Simulation summary

At the PBEsol level, GeSiO4 [P321] shows an a-axis lattice constant of 5.104 Å and a density ρ of 2.701 g/cm³.
At the r²SCAN level, Ca$_{2}$H$_{3}$PO$_{6}$ [P-62m, hexagonal] (+3.6% uniaxial strain along [0001]) shows an a-axis lattice constant of 6.457 Å, a unit-cell edge length c of 3.539 Å, a density ρ of 2.731 g/cm³, an average nearest-neighbor distance of 1.398 Å, a minimum first-shell distance around P of 1.475 Å and a d$_{max}$ from P to its first coordination shell of 1.475 Å.
At the PBEsol level, Cu$_{2}$CoSnS$_{4}$ [Fmm2, orthorhombic] (+1% biaxial strain in the (001) plane) shows an a-axis lattice constant of 7.603 Å, a b lattice parameter of 7.635 Å, a unit-cell edge length c of 10.33 Å, a density ρ of 4.797 g/cm³, an average nearest-neighbor distance of 2.256 Å and a minimum first-shell distance around Cu of 2.261 Å. Experimentally, unstrained Cu2CoSnS4 (tetragonal, I-42m) has a density of 4.56 g/cm³ (calculated from lattice parameters, X-ray).
At the r²SCAN level, MnFePt$_{6}$ [P4/mmm, tetragonal] shows an a-axis lattice constant of 3.896 Å, a unit-cell edge length c of 7.830 Å, a density ρ of 17.90 g/cm³, an average nearest-neighbor distance of 2.744 Å, a minimum first-shell distance around Pt of 2.740 Å and a d$_{max}$ from Pt to its first coordination shell of 2.783 Å.
According to PBE, La2Mn5B2 [R-3m] has an a-axis lattice constant of 5.357 Å and a unit-cell edge length c of 31.55 Å.
According to PBEsol, Hf$_{3}$ZrO$_{8}$ [I-42m, tetragonal] has an a-axis lattice constant of 5.036 Å, a unit-cell edge length c of 10.29 Å, a density ρ of 9.610 g/cm³, an average nearest-neighbor distance of 2.059 Å, a minimum first-shell distance around Hf of 2.054 Å and a d$_{max}$ from Hf to its first coordination shell of 2.059 Å.
According to r²SCAN, Hf$_{5}$NbC$_{6}$ [C2/m, monoclinic] (-2% biaxial strain in the (001) plane) has an a-axis lattice constant of 16.58 Å, a b lattice parameter of 3.191 Å, a unit-cell edge length c of 5.677 Å, a density ρ of 12.36 g/cm³, an average nearest-neighbor distance of 2.266 Å and a minimum first-shell distance around C of 2.247 Å.
According to r²SCAN, a 2D slab of W$_{3}$S$_{4}$Se$_{2}$ has an a-axis lattice constant of 3.226 Å, a b lattice parameter of 16.75 Å, an average nearest-neighbor distance of 2.436 Å, a separation of the outermost nuclei along the surface normal of 3.287 Å, a minimum first-shell distance around W of 2.398 Å and a d$_{max}$ from W to its first coordination shell of 2.535 Å.